Simulation summary

Compound & Case & Functional & Remark & κ$_{ph}$ at 300 K for a 20 nm phonon-boundary scattering length [W m⁻¹ K⁻¹] & κ$_{ph}$ at 300 K for a 100 nm phonon-boundary scattering length [W m⁻¹ K⁻¹] & κ$_{ph}$ at 300 K for a 1000 nm phonon-boundary scattering length [W m⁻¹ K⁻¹] \\
\hline
3C-SiC & Te$_\text{C}$ defect, charge state +2, free-carrier scattering neglected, defect concentration 1 × 10²⁰ cm⁻³ & HSE06 (partly with r²SCAN force constants) + T-matrix and Boltzmann transport & the same calculation in r2SCAN missed its lab check on dopants that give free carriers; the defect's scattering is probably a little low; may not be converged in the phonon mesh & 28.9 & 60.4 & 92.9 \\